DFT results

Within r²SCAN+rVV10 shifted to the HSE06 gap, C9H8N2O2S in P21 is found to have a refractive index at long wavelengths of 1.80, an electronic permittivity of 3.25, a refractive index at 589 nm of 1.85, a birefringence at long wavelengths of 0.064, a birefringence at 589 nm of 0.061 and a Abbe number of 23.

the barium copper neptunium selenide BaCuNpSe4 in P21/m was studied in r²SCAN+rVV10, where its electrons per atom (filled shells, Ba 5p) equals 6.0, its band centre from the Fermi level (filled shells, Ba 5p) equals -13.01 eV, its electrons per atom (filled shells, Cu 3d) equals 9.7, its band centre from the Fermi level (filled shells, Cu 3d) equals -2.52 eV, its electrons per atom (filled shells, Np 6d) equals 2.2 and its electrons per atom (filled shells, Np 5f) equals 4.0.

Zr6In2ON in I4/mmm was studied in r2SCAN meta-GGA, where its reflectance (450 nm) equals 57 %, its reflectance (550 nm) equals 54 %, its reflectance (633 nm) equals 47 % and its reflectance (650 nm) equals 45 %.

Within r2SCAN meta-GGA, Y2Ir4Ga3Sn in P-4m2 is found to have a plasma frequency of 4.25 eV, a rms Fermi velocity of 5.56 ×10⁵ m/s, a resistivity times mean free path of 15.7 ×10⁻¹⁶ Ω m², a lowest plasma frequency of 3.44 eV, a highest plasma frequency of 4.60 eV and a resistivity times mean free path along best axis of 12.9 ×10⁻¹⁶ Ω m².

Within r²SCAN+rVV10, the cesium rubidium iridium chloride CsRb2IrCl6 in Pmmn is found to have a mean Bader charge (Cs) of 0.88 e, a mean Bader charge (Rb) of 0.87 e, a mean Bader charge (Ir) of 1.06 e and a mean Bader charge (Cl) of -0.61 e.

Within r2SCAN meta-GGA, the Li-Rh-Ga compound Li2RhGa in F-43m is found to have a states at the Fermi level per eV per atom of its element (Rh 4d) of 0.45, a states at the Fermi level per eV per atom of its element (Ga 4s) of 0.053 and a states at the Fermi level per eV per atom of its element (Ga 4p) of 0.51.

Hf2Rh5Pt in Pbam was studied in r2SCAN meta-GGA, where its wavelength (dip in reflectance) equals 550 nm and its reflectance (dip in reflectance) equals 38 %.

Within r²SCAN+rVV10, Cs2GeSiTe4 in Fddd is found to have a quadrupole coupling size (Ge) of 4.81 MHz, a highest NQR line (Ge) of 0.784 MHz, a field gradient Vzz (Si) of -0.79 ×10²¹ V/m², a field gradient's asymmetry (Si) of 0.28, a field gradient Vzz (Te) of -35.5 ×10²¹ V/m² and a field gradient's asymmetry (Te) of 0.98.